At the DFT-PBEsol level, the (010) surface of ordered NbAs0.75P0.25 in Cm (8.5 Å slab) shows a density of states within about 0.2 eV of the Fermi level of 0.666 states/eV per atom. According to PBE+D3(BJ), a 2D slab of NbSe2 in P63/mmc (number of layers: 3) has a density of states within about 0.2 eV of the Fermi level of 0.628 states/eV per atom. At the WC level, the (111) surface of AuSn2 in Fm-3m (7.7 Å film) shows a density of states within about 0.2 eV of the Fermi level of 0.446 states/eV per atom. At the DFT (LDA) level, the (110) surface of InTe in Fm-3m (13.1 Å slab) (remark: doubtful) shows a density of states within about 0.2 eV of the Fermi level of 0.482 states/eV per atom. According to DFT-r2SCAN, the (11-20) surface of NiCoO2 in R-3m (5.6 Å slab) has a density of states within about 0.2 eV of the Fermi level of 0.609 states/eV per atom. According to PBE+D3(BJ), HfTiS2Se2 in P2/m (remark: doubtful) has a density of states within about 0.2 eV of the Fermi level of 0.150 states/eV per atom. At the WC level, RuNi in R-3m shows a density of states within about 0.2 eV of the Fermi level of 1.353 states/eV per atom and a mean Fermi velocity of 3.632 10⁵ m/s. According to DFT-PBEsol, the (110) surface of ordered W0.5Mo0.5Ge0.5Si1.5 in P4mm (6.8 Å slab) has a density of states within about 0.2 eV of the Fermi level of 0.666 states/eV per atom. At the DFT-PBEsol level, the (100) surface of Ga2AlAsSb2 in I-4m2 (10.7 Å slab) shows a density of states within about 0.2 eV of the Fermi level of 0.395 states/eV per atom. According to DFT (LDA), the (10-10) surface of ZrN in P63/mmc (8.2 Å slab) has a density of states within about 0.2 eV of the Fermi level of 0.371 states/eV per atom. According to DFT-PBE, the (110) surface of B2 IrAl in Pm-3m (6.3 Å film) has a density of states within about 0.2 eV of the Fermi level of 0.518 states/eV per atom. At the DFT-PBE level, the (010) surface of Ta2VW3 in Cmmm (4.5 Å slab) shows a density of states within about 0.2 eV of the Fermi level of 1.283 states/eV per atom. At the DFT-PBE level, Mn2IrAu in P4/mmm (remark: not the ground state) shows a density of states within about 0.2 eV of the Fermi level of 1.010 states/eV per atom, a mean Fermi velocity of 2.874 10⁵ m/s, a spin polarisation near the Fermi level of 16.38 % and a largest spin moment on one atom of 3.513 μB. According to DFT-PBE, FeNiB2 in Amm2 has a density of states within about 0.2 eV of the Fermi level of 0.389 states/eV per atom, a mean Fermi velocity of 3.426 10⁵ m/s, a spin polarisation near the Fermi level of 9.53 % and a largest spin moment on one atom of 1.192 μB. At the DFT (LDA) level, the (100) surface of Fe3PtNi2 in Cmmm (5.5 Å slab) shows a density of states within about 0.2 eV of the Fermi level of 1.071 states/eV per atom, a spin polarisation near the Fermi level of -62.59 % and a largest spin moment on one atom of 3.159 μB. According to DFT-PBE, the (110) surface of Ti2MoAl in Fm-3m (8.9 Å slab) has a density of states within about 0.2 eV of the Fermi level of 1.010 states/eV per atom. According to DFT-PBEsol, SnBi in Cmce has a density of states within about 0.2 eV of the Fermi level of 0.529 states/eV per atom. At the DFT (LDA) level, the (001) surface of tetragonal LaC2 in I4/mmm (19.6 Å film) shows a density of states within about 0.2 eV of the Fermi level of 0.287 states/eV per atom. According to DFT-r2SCAN, the (001) surface of YP in Fm-3m (11.2 Å slab) has a density of states within about 0.2 eV of the Fermi level of 0.037 states/eV per atom. According to DFT-PBEsol, the (100) surface of VReSi4 in C2/m (3.9 Å slab) has a density of states within about 0.2 eV of the Fermi level of 1.391 states/eV per atom. At the DFT-r2SCAN level, the (010) surface of HfPtSi2 in Pmc21 (20.4 Å slab) shows a density of states within about 0.2 eV of the Fermi level of 0.490 states/eV per atom. According to DFT (LDA), the (11-20) surface of CdSnPAs in R3m (6.4 Å slab) (remark: doubtful) has a density of states within about 0.2 eV of the Fermi level of 0.250 states/eV per atom. According to DFT-PBE, the (001) surface of TaNb2C3 in I4/mmm (20.2 Å slab) has a density of states within about 0.2 eV of the Fermi level of 0.328 states/eV per atom. According to vdW-DF-C09, the (100) surface of RuCuAl4 in I422 (8.9 Å slab) has a density of states within about 0.2 eV of the Fermi level of 0.565 states/eV per atom.